Sc7Sn (Fm-3m)
functional: r2SCAN
mean Bader charge (Sn): -2.40 e

Cs3MgMn2Cl9 (R3m)
functional: r²SCAN+U+rVV10
mean Bader charge (Cs): 0.88 e
mean Bader charge (Mg): 1.74 e
mean Bader charge (Mn): 1.44 e
mean Bader charge (Cl): -0.81 e

Ba<sub>3</sub>O<sub>2</sub>S (#164)
functional: r2SCAN
mean Bader charge (Ba): 1.47 e
mean Bader charge (O): -1.49 e
mean Bader charge (S): -1.42 e

Ba<sub>5</sub>Al<sub>5</sub>Bi (#187)
functional: r2SCAN
mean Bader charge (Ba): 1.07 e
mean Bader charge (Al): -0.70 e
mean Bader charge (Bi): -1.88 e

Y2FeSi (Amm2)
functional: r2SCAN
mean Bader charge (Y): 1.51 e
mean Bader charge (Fe): -1.22 e
mean Bader charge (Si): -1.79 e

BiUTiO<sub>6</sub> (#163)
functional: r²SCAN+U
mean Bader charge (Bi): 2.07 e
mean Bader charge (U): 2.82 e
mean Bader charge (Ti): 2.37 e
mean Bader charge (O): -1.21 e

Fe3PdPt12 (P4/mmm)
functional: r2SCAN
mean Bader charge (Fe): 1.05 e
mean Bader charge (Pd): 0.15 e
mean Bader charge (Pt): -0.28 e

C<sub>7</sub>H<sub>7</sub>BO<sub>3</sub> (#9)
functional: r²SCAN+rVV10
mean Bader charge (C): 0.02 e
mean Bader charge (H): 0.24 e
mean Bader charge (B): 2.30 e
mean Bader charge (O): -1.37 e

Ba6Ag5Zn (Cmmm)
functional: r2SCAN
mean Bader charge (Ba): 1.12 e
mean Bader charge (Ag): -1.13 e
mean Bader charge (Zn): -1.07 e

marcasite-type FeP<sub>2</sub>
functional: r2SCAN
mean Bader charge (Fe): 0.36 e
mean Bader charge (P): -0.18 e

ordered Na<sub>0.5</sub>Li<sub>0.5</sub>LaTi<sub>2</sub>O<sub>6</sub> (#1)
functional: r2SCAN
mean Bader charge (Na): 0.89 e
mean Bader charge (Li): 0.92 e
mean Bader charge (La): 2.16 e
mean Bader charge (Ti): 2.32 e
mean Bader charge (O): -1.29 e

K<sub>2</sub>PdO<sub>2</sub> (#71)
functional: r2SCAN
mean Bader charge (K): 0.80 e
mean Bader charge (Pd): 0.67 e
mean Bader charge (O): -1.13 e

Rb<sub>5</sub>Tl<sub>3</sub>O (#63)
functional: r2SCAN
mean Bader charge (Rb): 0.71 e
mean Bader charge (Tl): -0.67 e
mean Bader charge (O): -1.51 e

C<sub>13</sub>H<sub>10</sub>Cl<sub>2</sub>N<sub>2</sub>O (#2)
functional: r²SCAN+rVV10
mean Bader charge (C): 0.25 e
mean Bader charge (H): 0.10 e
mean Bader charge (O): -1.20 e
mean Bader charge (N): -1.32 e
mean Bader charge (Cl): -0.23 e

C<sub>18</sub>H<sub>33</sub>N<sub>3</sub>O<sub>5</sub> (#1)
functional: r²SCAN+rVV10
mean Bader charge (C): 0.33 e
mean Bader charge (H): 0.07 e
mean Bader charge (O): -1.05 e
mean Bader charge (N): -0.96 e

Sr<sub>4</sub>PtZn<sub>3</sub> (#25)
functional: r2SCAN
mean Bader charge (Sr): 1.25 e
mean Bader charge (Pt): -1.86 e
mean Bader charge (Zn): -1.04 e

C18H15NO3 (P-1)
functional: r²SCAN+rVV10
mean Bader charge (C): 0.23 e
mean Bader charge (H): 0.05 e
mean Bader charge (O): -1.20 e
mean Bader charge (N): -1.29 e

Ba2MnF6 (I4/mmm)
functional: r²SCAN+U
mean Bader charge (Ba): 1.73 e
mean Bader charge (Mn): 1.62 e
mean Bader charge (F): -0.85 e

Sr<sub>2</sub>FeRuO<sub>6</sub> (#225)
functional: r²SCAN+U
mean Bader charge (Sr): 1.64 e
mean Bader charge (Fe): 1.94 e
mean Bader charge (Ru): 2.12 e
mean Bader charge (O): -1.22 e

CsPbAlSe<sub>3</sub> (#63)
functional: r²SCAN+rVV10
mean Bader charge (Cs): 0.81 e
mean Bader charge (Pb): 0.96 e
mean Bader charge (Al): 2.17 e
mean Bader charge (Se): -1.31 e

Ti<sub>2</sub>RhPt (#123)
functional: r2SCAN
mean Bader charge (Ti): 1.41 e
mean Bader charge (Rh): -1.13 e
mean Bader charge (Pt): -1.69 e

TiCrGaC (#164)
functional: r2SCAN
mean Bader charge (Ti): 1.51 e
mean Bader charge (Cr): 1.06 e
mean Bader charge (Ga): -0.73 e
mean Bader charge (C): -1.84 e

OsF<sub>7</sub> (#2)
functional: r²SCAN+rVV10
mean Bader charge (Os): 3.23 e
mean Bader charge (F): -0.46 e

MgNi15Al4 (P4/mmm)
functional: r2SCAN
mean Bader charge (Mg): 1.59 e
mean Bader charge (Ni): -0.65 e
mean Bader charge (Al): 2.04 e

CrB-type ThRh
functional: r2SCAN
mean Bader charge (Th): 1.53 e
mean Bader charge (Rh): -1.53 e

Ca<sub>3</sub>Au<sub>4</sub>In<sub>2</sub>Ga<sub>2</sub> (#164)
functional: r2SCAN
mean Bader charge (Ca): 1.42 e
mean Bader charge (Au): -1.25 e
mean Bader charge (In): 0.41 e
mean Bader charge (Ga): -0.03 e

Ca2ScGaSe5 (Cmc21)
functional: r2SCAN
mean Bader charge (Ca): 1.54 e
mean Bader charge (Sc): 1.81 e
mean Bader charge (Ga): 1.05 e
mean Bader charge (Se): -1.19 e

Ti6IrP2 (P-62m)
functional: r2SCAN
mean Bader charge (Ti): 1.14 e
mean Bader charge (Ir): -2.74 e
mean Bader charge (P): -2.05 e

Sc<sub>4</sub>OsCl<sub>4</sub> (#15)
functional: r2SCAN
mean Bader charge (Sc): 1.59 e
mean Bader charge (Os): -3.07 e
mean Bader charge (Cl): -0.82 e

YZnSi (#194)
functional: r2SCAN
mean Bader charge (Y): 1.68 e
mean Bader charge (Zn): -0.58 e
mean Bader charge (Si): -1.10 e

TbCrB<sub>4</sub> (#55)
functional: r2SCAN
mean Bader charge (Tb): 1.64 e
mean Bader charge (Cr): 0.90 e
mean Bader charge (B): -0.64 e

Ca<sub>3</sub>Mg<sub>2</sub>Al (#123)
functional: r2SCAN
mean Bader charge (Ca): 1.23 e
mean Bader charge (Mg): -1.00 e
mean Bader charge (Al): -1.69 e